HSE06 gives NaAg2IrBr8 (space group P-1) a calculated monolayer band gap of 0.98 eV.
HSE06 predicts that P on Si's site in Ca2ZrTiSi2O10 (space group P-1) (remark: further charges may be stable) has a (0/+) level relative to the valence band maximum of 4.00 eV and a (0/+) level's depth below the conduction band minimum of 1.01 eV.